{"compound": "trigonal HfTi2N3", "space_group": "P-3m1, #164", "method": "r2SCAN", "net spin moment [Bohr magnetons per atom]": 0.0}
{"compound": "triclinic Sr7MgHg8S16", "space_group": "P-1, #2", "method": "HSEsol", "net spin moment [Bohr magnetons per atom]": 0.0}
{"compound": "Sc3Rh2In3", "space_group": "P-62m", "method": "r²SCAN+rVV10", "net spin moment [Bohr magnetons per atom]": 0.0}
{"compound": "tetragonal ZrZn8Ge3Si4P16", "space_group": "I-4, #82", "method": "r²SCANh", "net spin moment [Bohr magnetons per atom]": 0.0}
{"compound": "orthorhombic GeSe", "space_group": "Cmcm, #63", "method": "optB86b-vdW", "net spin moment [Bohr magnetons per atom]": 0.0}
{"compound": "tetragonal Cu4Au5", "space_group": "I4/mmm, #139", "method": "r2SCAN", "net spin moment [Bohr magnetons per atom]": 0.0}
{"compound": "orthorhombic Ti3NbN2", "space_group": "Cmcm, #63", "method": "r2SCAN", "net spin moment [Bohr magnetons per atom]": 0.0}
{"compound": "orthorhombic Cu2SiSeS2", "space_group": "Imm2, #44", "method": "r²SCAN+rVV10", "net spin moment [Bohr magnetons per atom]": 0.0}
{"compound": "InCr4Se8", "space_group": "F-43m", "method": "r2SCAN", "net spin moment [Bohr magnetons per atom]": 0.8}
{"compound": "monoclinic K3Bi2", "space_group": "C2/c, #15", "method": "r²SCAN+rVV10", "net spin moment [Bohr magnetons per atom]": 0.0}
{"compound": "triclinic Pb16Zr12Ti3RuO48", "space_group": "P1, #1", "method": "r2SCAN", "remark": "the magnetic order is undecided", "net spin moment [Bohr magnetons per atom]": 0.0}
{"compound": "monoclinic Hf2Ti3Ge4", "space_group": "P21/c, #14", "method": "r2SCAN", "net spin moment [Bohr magnetons per atom]": 0.0}
{"compound": "CuMg15Si8O32", "space_group": "C2/m", "method": "r²SCAN0", "remark": "the magnetic order is undecided", "net spin moment [Bohr magnetons per atom]": 0.0}
{"compound": "PrGa4", "space_group": "Imma", "method": "r2SCAN", "remark": "4f moments left out", "net spin moment [Bohr magnetons per atom]": 0.0}
{"compound": "skutterudite Co2Ge3S3", "space_group": "R-3, #148", "method": "r2SCAN", "net spin moment [Bohr magnetons per atom]": 0.0}
{"compound": "Ga2AlAsTe3", "space_group": "Cm", "method": "r2SCAN", "net spin moment [Bohr magnetons per atom]": 0.0}
{"compound": "Ga15Mo8BO48", "space_group": "Fmm2", "method": "r²SCANh", "net spin moment [Bohr magnetons per atom]": 0.0}
{"compound": "Pt3ZnB", "space_group": "R-3m", "method": "r2SCAN", "net spin moment [Bohr magnetons per atom]": 0.0}
{"compound": "rhombohedral ScInO3", "space_group": "R-3, #148", "method": "HSE06", "net spin moment [Bohr magnetons per atom]": 0.0}
{"compound": "triclinic PtB26N27", "space_group": "P1, #1", "method": "r²SCAN+rVV10", "net spin moment [Bohr magnetons per atom]": 0.0}
{"compound": "tetragonal YCu6Si2", "space_group": "I4/mmm, #139", "method": "r2SCAN", "net spin moment [Bohr magnetons per atom]": 0.0}
{"compound": "Ca3Ni4B4N3", "space_group": "I4/mmm", "method": "r2SCAN", "net spin moment [Bohr magnetons per atom]": 0.0}
{"compound": "orthorhombic Mg2CdSe3", "space_group": "Cmc21, #36", "method": "r²SCAN+rVV10", "net spin moment [Bohr magnetons per atom]": 0.0}
{"compound": "Y2Fe2Ga2C", "space_group": "C2/m", "method": "r2SCAN", "net spin moment [Bohr magnetons per atom]": 0.0}